r2SCAN+rVV10 run on Cs₂KCoH₆ [Fm3̄m, cubic] finished: theoretical band gap = 2.25 eV
HSE06 run on Ag2CdGeSe2Te2 [Fmm2] finished: theoretical band gap = 0.44 eV